Computed values

Within transition-state theory on optB88-vdW//r2SCAN+rVV10 (no better than guessing on published processes), the initial uptake of TaCl5 after the inhibitor aniline (100 Pa; a layer with a one-molecule gap in each cell wherever it stays) on clean W(110) vs. amorphous SiO2 with 4.1 OH/nm² (p_precursor = 10 Pa) (remark: r2SCAN+rVV10 missed its lab check on sticking probabilities; first steps on ideal surfaces, not a film's selectivity; one patch of a glass that a learned potential made; the slab has a lower form; this approach missed its lab check on selectivity; uptake on W(110) may be too high) is found to have a lg of the substrate-to-substrate uptake rate ratio, W(110) divided by SiO2, T = 250 °C of 0.0, a lg of the substrate-to-substrate uptake rate ratio, W(110) divided by SiO2, T = 400 °C of 0.1 and a lg of the substrate-to-substrate uptake rate ratio, W(110) divided by SiO2, T = 550 °C of 0.2.